Calculations on KSbTe2 (space group R-3m) with r2SCAN+rVV10 yield a binding energy of a hydrogen-like donor of 3.0 meV, an orbital radius of a hydrogen-like donor of 69.5 Å and a static permittivity that screens a point charge of 37.5. With DFT (r2SCAN), we obtain for GaCdCuS₃ (space group Cm) a binding energy of a hydrogen-like donor of 19.2 meV, an orbital radius of a hydrogen-like donor of 36.3 Å and a static permittivity that screens a point charge of 10.3. Calculations on SnGa₂ZnP₄ (space group I-42m) with DFT (r2SCAN) yield a binding energy of a hydrogen-like donor of 51.0 meV, an orbital radius of a hydrogen-like donor of 11.6 Å and a static permittivity that screens a point charge of 12.1. With DFT (r2SCAN), we obtain for SmRbO₂ (space group R-3m) a binding energy of a hydrogen-like donor of 59.12 meV, an orbital radius of a hydrogen-like donor of 7.9 Å and a static permittivity that screens a point charge of 15.6. With DFT (r2SCAN), we obtain for AlBaBO₄ (space group Cm) a binding energy of a hydrogen-like donor of 131.9 meV, an orbital radius of a hydrogen-like donor of 6.4 Å and a static permittivity that screens a point charge of 9.4. With r2SCAN+rVV10, we obtain for HgMg₂Se₃ (space group Cmc2₁) a binding energy of a hydrogen-like donor of 31.6 meV, an orbital radius of a hydrogen-like donor of 23.6 Å and a static permittivity that screens a point charge of 9.7. Calculations on C40 CrSi₂ with DFT (LDA) yield a binding energy of a hydrogen-like donor of 3.6 meV, an orbital radius of a hydrogen-like donor of 34.3 Å, a binding energy of a hydrogen-like acceptor of 4.4 meV, an orbital radius of a hydrogen-like acceptor of 27.9 Å and a static permittivity that screens a point charge of 58.5. Calculations on Zn₅TeSe₄ (space group I-4) with DFT (LDA) yield a binding energy of a hydrogen-like donor of 11.3 meV, an orbital radius of a hydrogen-like donor of 60.8 Å and a static permittivity that screens a point charge of 10.5. Calculations on CuLaSe₂ (space group P2₁/c) with DFT (r2SCAN) yield a binding energy of a hydrogen-like donor of 20.5 meV, an orbital radius of a hydrogen-like donor of 18.1 Å and a static permittivity that screens a point charge of 19.1. Calculations on Ag₂S (space group Cmcm) with DFT (r2SCAN) yield a binding energy of a hydrogen-like donor of 31.9 meV, an orbital radius of a hydrogen-like donor of 18.7 Å and a static permittivity that screens a point charge of 12.0. Calculations on Al₂MgSiN₄ (space group Pmn2₁) with DFT (r2SCAN) yield a binding energy of a hydrogen-like donor of 79.6 meV, an orbital radius of a hydrogen-like donor of 11.0 Å and a static permittivity that screens a point charge of 8.2. Calculations on CuLaSrS₃ (space group Pnma) with DFT (r2SCAN) yield a binding energy of a hydrogen-like donor of 103.3 meV, an orbital radius of a hydrogen-like donor of 4.6 Å and a static permittivity that screens a point charge of 15.6. With DFT (r2SCAN), we obtain for Cd5Se4S (space group R3m) a binding energy of a hydrogen-like donor of 15.3 meV, an orbital radius of a hydrogen-like donor of 47.2 Å and a static permittivity that screens a point charge of 9.9. With DFT (r2SCAN), we obtain for Li7VAs4 (space group P42/nmc) a binding energy of a hydrogen-like donor of 133.3 meV, an orbital radius of a hydrogen-like donor of 4.23 Å and a static permittivity that screens a point charge of 13.0. With DFT (r2SCAN), we obtain for Ag2CdGeS4 (space group Pmn21) a binding energy of a hydrogen-like donor of 28.8 meV, an orbital radius of a hydrogen-like donor of 27.1 Å and a static permittivity that screens a point charge of 9.2. Calculations on BeGeAs2 (space group I-42d) with DFT (r2SCAN) yield a binding energy of a hydrogen-like donor of 29.8 meV, an orbital radius of a hydrogen-like donor of 19.6 Å and a static permittivity that screens a point charge of 12.2. With DFT (r2SCAN), we obtain for InSiSe₃ (space group P-31m) a binding energy of a hydrogen-like donor of 19.7 meV, an orbital radius of a hydrogen-like donor of 32.3 Å and a static permittivity that screens a point charge of 11.5. Calculations on Zn₃MgSe₄ (space group I-42m) with r2SCAN+rVV10 yield a binding energy of a hydrogen-like donor of 29.5 meV, an orbital radius of a hydrogen-like donor of 28.4 Å and a static permittivity that screens a point charge of 8.6. Calculations on BeGeN₂ (space group Pna2₁) with DFT (r2SCAN) yield a binding energy of a hydrogen-like donor of 66.8 meV, an orbital radius of a hydrogen-like donor of 11.8 Å and a static permittivity that screens a point charge of 9.1. Calculations on BeHg₂Te₃ (space group Cmc2₁) with r2SCAN+rVV10 yield a binding energy of a hydrogen-like donor of 4.2 meV, an orbital radius of a hydrogen-like donor of 107.1 Å and a static permittivity that screens a point charge of 15.9. With DFT (r2SCAN), we obtain for hexagonal perovskite Ta₄Ba₅O₁₅ a binding energy of a hydrogen-like donor of 34.3 meV, an orbital radius of a hydrogen-like donor of 5.89 Å and a static permittivity that screens a point charge of 36.4. With DFT (r2SCAN), we obtain for YRbO₂ (space group R-3m) a binding energy of a hydrogen-like donor of 74.68 meV, an orbital radius of a hydrogen-like donor of 7.1 Å and a static permittivity that screens a point charge of 13.8. With r2SCAN+rVV10, we obtain for AuSr₂Sb (space group Fm-3m) a binding energy of a hydrogen-like donor of 4.9 meV, an orbital radius of a hydrogen-like donor of 46.4 Å and a static permittivity that screens a point charge of 29.1. With r2SCAN+rVV10, we obtain for ZnCd₄Se₅ (space group R3m) a binding energy of a hydrogen-like donor of 14.2 meV, an orbital radius of a hydrogen-like donor of 50.7 Å and a static permittivity that screens a point charge of 10.0. Calculations on GaZn₂AgS₄ (space group I-42m) with DFT (r2SCAN) yield a binding energy of a hydrogen-like donor of 35.5 meV, an orbital radius of a hydrogen-like donor of 22.9 Å and a static permittivity that screens a point charge of 8.8. Calculations on kesterite-type ZnAg₂GeS₄ with DFT (r2SCAN) yield a binding energy of a hydrogen-like donor of 31.7 meV, an orbital radius of a hydrogen-like donor of 24.6 Å and a static permittivity that screens a point charge of 9.2. Calculations on LiAlTe2 (space group I-42d) with r2SCAN+rVV10 yield a binding energy of a hydrogen-like donor of 97.7 meV, an orbital radius of a hydrogen-like donor of 9.7 Å and a static permittivity that screens a point charge of 7.6. Calculations on CdZn3Se4 (space group P-43m) with r2SCAN+rVV10 yield a binding energy of a hydrogen-like donor of 18.5 meV, an orbital radius of a hydrogen-like donor of 40.6 Å and a static permittivity that screens a point charge of 9.6. Calculations on NaGaP (space group C2/m) with r2SCAN+rVV10 yield a binding energy of a hydrogen-like donor of 16.3 meV, an orbital radius of a hydrogen-like donor of 32.1 Å and a static permittivity that screens a point charge of 13.7. Calculations on Ga₃InO₆ (space group Cm) with DFT (r2SCAN) yield a binding energy of a hydrogen-like donor of 24.1 meV, an orbital radius of a hydrogen-like donor of 22.1 Å and a static permittivity that screens a point charge of 13.5. With r2SCAN+rVV10, we obtain for CdHgS₂ (space group I-42d) a binding energy of a hydrogen-like donor of 5.6 meV, an orbital radius of a hydrogen-like donor of 90.4 Å and a static permittivity that screens a point charge of 14.3. With DFT (r2SCAN), we obtain for Ga₂SrAs₂ (space group P2/m) a binding energy of a hydrogen-like donor of 6.6 meV, an orbital radius of a hydrogen-like donor of 61.4 Å and a static permittivity that screens a point charge of 17.4.